First-principles data

| Compound | Symmetry | Functional | Result |
|---|---|---|---|
| Ba6CaMg | I4/mmm | DFT-PBEsol | elastic stiffness c33 9.25 GPa; elastic stiffness c44 11.72 GPa; Poisson's ratio (Voigt–Reuss–Hill average) 0.257; longitudinal sound velocity vl (polycrystalline) 2.168 km/s; aggregate shear-wave velocity VS 1.240 km/s; θD from the mean sound velocity 110.7 K |
| La5AgZn4 | P4/mmm | DFT-PBEsol | elastic stiffness c33 69.03 GPa; elastic stiffness c44 36.42 GPa; Poisson's ratio (Voigt–Reuss–Hill average) 0.302; longitudinal sound velocity vl (polycrystalline) 3.516 km/s; aggregate shear-wave velocity VS 1.871 km/s; θD from the mean sound velocity 211.8 K |
| tetragonal YGeS | P4/nmm | DFT-PBEsol | elastic stiffness c33 154.9 GPa; elastic stiffness c44 38.64 GPa; Poisson's ratio (Voigt–Reuss–Hill average) 0.236; longitudinal sound velocity vl (polycrystalline) 5.542 km/s; aggregate shear-wave velocity VS 3.256 km/s; θD from the mean sound velocity 394.6 K |
| tetragonal InAl4N5 | I-4 | DFT-PBEsol | elastic stiffness c33 265.4 GPa; elastic stiffness c44 151.7 GPa; Poisson's ratio (Voigt–Reuss–Hill average) 0.267; Vickers hardness predicted by an empirical model 15.49 GPa; longitudinal sound velocity vl (polycrystalline) 8.667 km/s; aggregate shear-wave velocity VS 4.886 km/s |
| trigonal Sr2PtIn6 | P-3m1 | DFT-PBEsol | elastic stiffness c33 65.95 GPa; elastic stiffness c44 20.84 GPa; Poisson's ratio (Voigt–Reuss–Hill average) 0.355; longitudinal sound velocity vl (polycrystalline) 3.152 km/s; aggregate shear-wave velocity VS 1.495 km/s; θD from the mean sound velocity 170.4 K |
| tetragonal Pd2CuAl3 | P4/mmm | DFT-PBEsol | elastic stiffness c33 189.0 GPa; elastic stiffness c44 90.76 GPa; Poisson's ratio (Voigt–Reuss–Hill average) 0.342; longitudinal sound velocity vl (polycrystalline) 5.659 km/s; aggregate shear-wave velocity VS 2.775 km/s; θD from the mean sound velocity 387.1 K |
| trigonal AlSiS3 | P-31m | r²SCAN+D3(BJ) | elastic stiffness c33 35.45 GPa; elastic stiffness c44 5.06 GPa; Poisson's ratio (Voigt–Reuss–Hill average) 0.261 |
| tetragonal Hf3MoRu2 | P4/mmm | DFT-PBEsol | elastic stiffness c33 338.1 GPa; elastic stiffness c44 81.40 GPa; Poisson's ratio (Voigt–Reuss–Hill average) 0.308; longitudinal sound velocity vl (polycrystalline) 4.808 km/s; aggregate shear-wave velocity VS 2.532 km/s; θD from the mean sound velocity 328.4 K |
| hexagonal Zr2NiZn3 | P63/mmc | DFT-PBEsol | elastic stiffness c33 257.2 GPa; elastic stiffness c44 83.86 GPa; Poisson's ratio (Voigt–Reuss–Hill average) 0.260; longitudinal sound velocity vl (polycrystalline) 5.454 km/s; aggregate shear-wave velocity VS 3.107 km/s; θD from the mean sound velocity 414.1 K |
| TiPtAuCu | I-4m2 | DFT-PBEsol | elastic stiffness c33 287.0 GPa; elastic stiffness c44 91.42 GPa; Poisson's ratio (Voigt–Reuss–Hill average) 0.346; longitudinal sound velocity vl (polycrystalline) 4.543 km/s; aggregate shear-wave velocity VS 2.206 km/s; θD from the mean sound velocity 302.7 K |
| tetragonal Ta4MoCr | P4/mmm | DFT-PBEsol | elastic stiffness c33 336.2 GPa; elastic stiffness c44 32.22 GPa; Poisson's ratio (Voigt–Reuss–Hill average) 0.387; longitudinal sound velocity vl (polycrystalline) 4.476 km/s; aggregate shear-wave velocity VS 1.923 km/s; θD from the mean sound velocity 256.0 K |
| trigonal Pb6Se5Te | P-3m1 | DFT-PBEsol | elastic stiffness c33 74.14 GPa; elastic stiffness c44 47.32 GPa; Poisson's ratio (Voigt–Reuss–Hill average) 0.261; longitudinal sound velocity vl (polycrystalline) 3.303 km/s; aggregate shear-wave velocity VS 1.878 km/s; θD from the mean sound velocity 201.8 K |